First-principles data

GLLB-SC predicts that Cd3Zn2Se3Te2 (Cm) (uniaxial strain ∥ [100]: -0.75%) has a calculated band gap of 1.04 eV.
optB86b-vdW gives Cl (Pbca) (under an applied pressure of 4 GPa) a calculated band gap of 2.02 eV.
HSE06+D3 gives CTe2 (P4_2/mnm) (under an applied pressure of 1.5 GPa) a calculated band gap of 0.73 eV.
r2SCAN gives C10Br22 (P-1) a calculated band gap of 0.00 eV.